## MgCdZn2O4 (Pmm2, no. 25), -1% (100) biaxial strain
DFT-LDA results
lowest zone-center optical phonon frequency (negative if imaginary): 69.15 cm-1

## ST12 germanium
GGA-PBE results
polycrystalline longitudinal sound velocity: 4.383 km s⁻¹
transverse elastic wave velocity in the polycrystal: 2.736 km s⁻¹
elastic Debye temperature θD: 322.5 K
observed: Ge (Fd-3m): longitudinal speed of sound = 5.4 km/s; Ge (cubic, Fd-3m): transverse speed of sound = 3.207 km/s (0 K); Ge (diamond, Fd-3m): Debye temperature = 370 K

## zinc-blende GaSb (F-43m)
PET-OMat-S+D3(BJ) (machine-learned potential) results
bulk modulus K: 49 GPa
observed: bulk modulus = 56.9 GPa (zincblende, elastic constants)

## Cu3Zn2Al5 (Cm, no. 8), uniaxially strained by +2.4% along [001], zero transverse strain
PBEsol+D3(BJ) results
average DOS within approximately ±0.2 eV of the Fermi level: 0.288 states/eV per atom

## Li2AgPd (Fm-3m, no. 225)
DFT-LDA results
lowest zone-center optical phonon frequency (negative if imaginary): 128.0 cm-1

## Ge3Si13 (Pm, no. 6)
GFN1-xTB (tight binding) results
harmonic average of the effective mass of holes over crystal directions: 0.294 m₀

## zirconium(IV) iodide (P-43m, no. 215), +2% (001) biaxial strain
rev-vdW-DF2 results
remark: doubtful
effective mass of electrons: 1.88 m₀

## bismuth sesquioxide (Fd-3m, no. 227)
DFT-LDA results
harmonic average of the effective mass of holes over crystal directions: 2.554 m₀

## AgSbI4 (P3m1)
PBE+D3(BJ) results
unit-cell parameter a: 4.330 angstrom
lattice constant c: 12.37 angstrom
theoretical density: 6.093 g/cm³
mean NN distance: 3.048 angstrom

## TaMoCSi (R3m)
LAK results
average DOS within approximately ±0.2 eV of the Fermi level: 0.753 states/eV per atom
mean Fermi speed: 4.007 10⁵ m/s

## InGa3Al2P6 (P-4m2, no. 115)
GGA-PBEsol results
theoretical direct band gap: 1.334 eV

## InAlSb2 (P-4m2, no. 115), shear strain of +1.5% between the [001] and [110] directions
GGA-PBE results
remark: without LO-TO splitting
top zone-centre optical mode: 302 cm-1